Q: What does r2SCAN+rVV10 give for tetragonal cesium strontium chloride (CsSr₂Cl₅) (P4/mmm, #123)?
A: The centre of gravity of the occupied Cs p-orbital PDOS is -5.65 eV and the offset of the lower chlorine p-band edge above the upper cesium p-band edge is 3.70 eV.